First-principles data

RPBE//r2SCAN+rVV10 gives the etch step (*N)2(*NH)SiF + HF(g) → (*N)(*NH)SiF2 + *NH (HF breaking the Si-N back bond (to *N), with a neighbouring group of the surface as the proton's relay) on β-Si3N4(0001) with 6.0 × 10^14 cm⁻² NH2 and 6.0 × 10^14 cm⁻² NH (1.50 nm² surface cell) (remark: r2SCAN+rVV10 missed its lab check on barriers) an activation energy from the adsorbed state of 2.25 eV, an ETS relative to the separated reactants of 1.85 eV and an activation energy of the reverse reaction of 0.96 eV.

HSE06-D3(BJ)//r2SCAN+rVV10 gives the etch step (*O)3ZrF + HF(g) → (*O)2ZrF2···*OH (HF adding across the Zr-O back bond; Zr in place of the reacting Si atom) on α-cristobalite SiO2(101) with 4.9 single silanols per nm² (1.63 nm² cell) (remark: r2SCAN+rVV10 missed its lab check on barriers; a lower adsorbed state, with the proton already passed, may exist; a lower path may exist) an activation energy from the adsorbed state of 0.38 eV.

rev-vdW-DF2//r2SCAN+rVV10 gives the etch step (*Si)SiF3 + HCl(g) → *SiH + SiClF3(g) (HCl breaking the last Si-Si back bond; once the site has reacted with 2 HF) on Si(111), with one H on each top Si atom (1.15 nm² cell) (remark: r2SCAN+rVV10 missed its lab check on barriers; a higher saddle may lie on the way; other bonds change too) an activation energy from the adsorbed state of 1.62 eV, an ETS relative to the separated reactants of 1.44 eV and a reverse activation energy from the adsorbed products of 2.06 eV.

RPBE//r2SCAN+rVV10 predicts that the reaction Mg(C5H5)2(g) → MgC5H5* + C5H5* (dissociative adsorption; MgC5H5 goes to the Ga atom and C5H5 to the P atom) at two top atoms that surface each other across a trough (bare Ga and bare P) on clean (110) face of GaP (1.25 nm² surface cell) (remark: r2SCAN+rVV10 missed its lab check on barriers; the saddle covers only part of the step) has an activation energy from the adsorbed state of 1.36 eV, a TS energy vs. separated reactants of 1.64 eV, a reverse barrier (from the adsorbed state) of 0.18 eV and a ΔE‡_overall, largest rise from any state to a subsequent one of 1.64 eV.

r2SCAN+rVV10 predicts that the reaction BH2* → BH* + H* (decomposition of an adsorbed fragment; the group's H moves to a surface Ge atom that is three or more bonds from its site, and its B atom bonds to a surface Ge atom that is two bonds from its site) at the two atoms of one dimer (Ge-BH2 and Ge-H) on otherwise adsorbate-free Ge(001)-2×1 at −1.5% in-plane strain (2.48 nm² surface cell) (remark: this method missed its lab check on barriers; a state with two lone dangling bonds may have a lower, spin-polarized form; the surface rearranged as it relaxed) has an activation energy of 1.91 eV and an activation energy of the reverse reaction of 1.45 eV.

optB88-vdW//r2SCAN+rVV10 predicts that the reaction O-H* + MoF6 → O-MoF5* + HF (with that O pulled off the surface in the product's settled form) on amorphous TiO2 with 4.1 OH per nm² (1.46 nm² cell) (remark: r2SCAN+rVV10 missed its lab check on barriers; a higher saddle may lie on the way; an unconfirmed saddle; one patch of a glass that a learned potential made) has an activation barrier from the adsorbed state of 0.61 eV and an apparent activation energy relative to the separated reactants of -0.16 eV.

r2SCAN+rVV10 gives the reaction O-H* + Ru(EtCp)(NC4H4) → O-Ru(NC4H4)* + EtCpH (Ru(EtCp)(NC4H4) = (ethylcyclopentadienyl)(pyrrolyl)ruthenium) on Cu2O(100) with 5.6×10¹⁴ cm⁻² bridging OH (copper native oxide model) (1.43 nm² supercell) (remark: this method missed its lab check on barriers; a lower path may exist) an activation barrier from the adsorbed state of 2.08 eV and an apparent activation energy relative to the separated reactants of 0.91 eV.

RPBE//r2SCAN+rVV10 predicts that the reaction SiH4(g) + H* → SiH3* + H2(g) (exchange with a surface group; the two bonds swap partners) at a surface Ge atom next to Si on hydrogen-passivated silicon (001) surface with 2×1 periodicity (2.36 nm² surface cell) (remark: not checked against measurements) has an activation energy from the adsorbed state of 2.44 eV, a TS energy vs. separated reactants of 2.63 eV, a reverse activation energy from the adsorbed products of 2.69 eV and an effective energy barrier including the desorption step (largest climb from any state to any later state) of 2.63 eV.